| compound | system | functional | remark | result |
|---|---|---|---|---|
| Se + Pd system (two neutral atoms in free space) | collision: head-on, energy: CM frame, electronic state: lowest found | scalar-relativistic LDA | not checked against measurements | distance of closest approach (at 1 eV) 1.709 Å; distance of closest approach (at 3 eV) 1.652 Å; distance of closest approach (at 10 eV) 1.522 Å; distance of closest approach (at 30 eV) 1.342 Å; distance of closest approach (at 100 eV) 1.108 Å; distance of closest approach (at 300 eV) 0.885 Å |
| MgO | As(Mg), charge state +1, free-carrier scattering neglected | HSE06 (partly with r2SCAN force constants) + T-matrix and Boltzmann transport | the same calculation in r2SCAN missed its lab check on dopants that give free carriers; the defect's scattering is probably a little low | threshold defect concentration (lowering the lattice thermal conductivity at 300 K by 10%) 4.3e+19 cm⁻³; threshold defect concentration (lowering the lattice thermal conductivity at 300 K by 50%) 6.1e+20 cm⁻³ |
| interstitial Cu in organosilicate glass (SiCOH), CH3/Si = 1/3 | ensemble mean over amorphous models, lowest-energy site in each | DFT-r2SCAN | not checked against measurements; the glass is a bond-switching model | transition level above valence band (+1/-1) 4.20 eV |
| amorphous multicomponent oxide with In, Ga and Zn cations in a mole ratio of 10:1:1 | O atom (neighbours In at 2.11 Å (which has 6 O), In at 2.12 Å (4 O), Zn at 2.13 Å (4 O), In at 2.28 Å (3 O); 3.35 Å from the defect) at an O vacancy (charge 0; the missing O was bonded to 3 In; nearest metals In at 1.3 Å, In at 1.9 Å, In at 2.5 Å, In at 3.6 Å and In at 3.6 Å), 1 eV line broadening, absolute energy scale set by the measured peak of ZnO | r2SCAN with half a core hole | such values missed their lab check; a learned potential made the glass; includes a lasting rearrangement of the glass | onset of the O K-edge absorption (where the cross-section reaches 0.25 Mb) 531.30 eV; centroid of the O K-edge absorption (over 528 to 548 eV) 538.13 eV; peak energy of the O K-edge absorption (1st of 3 peaks) 533.4 eV; peak energy of the O K-edge absorption (2nd of 3 peaks) 538.1 eV; peak energy of the O K-edge absorption (3rd of 3 peaks) 547.0 eV |
| Mn substituting for Al at the metastable form of the Σ5 (310)[001] symmetric tilt grain boundary in θ-CuAl2 | one solute atom per 0.91 nm² | DFT-PBEsol | not checked against measurements | Rice-Wang change in the work of separation per solute atom (negative if embrittling) (solute left where the cleavage finds it) 0.53 eV |
| Y-substituted AlN in the zinc blende structure, with an Y cation site fraction of 8.33% | cell and ions relaxed to zero stress, single Al₄₄Y₄N₄₈ SQS cell | HSE06 on r2SCAN+rVV10 geometries | not checked against measurements | energy relative to the wurtzite phase 65.7 meV per formula unit |
| gaseous SnH3(NHtBu) | name: (tert-butylamido)trihydridotin | ωB97M-V//ωB97X-D3(BJ) | - | change in the cation's energy on relaxing from the neutral's geometry -0.61 eV |
| otherwise adsorbate-free InP(001) in the 2×4 mixed-dimer structure | reaction AsH3(g) + Cl* → AsH2* + HCl(g) (exchange with a surface group; the molecule's H atom bonds to the surface group's Cl atom, and the rest of the molecule stays on the surface) at a surface In atom, H on an adjacent P, 2.77 nm² surface cell | RPBE//r2SCAN+rVV10 | not checked against measurements | adsorption energy before reaction (negative if bound) 0.02 eV; reaction energy (from the separated reactants to the separated products) 0.97 eV; reaction energy (from the separated reactants to the adsorbed products, before desorption) 0.89 eV; desorption energy of the gaseous product 0.08 eV |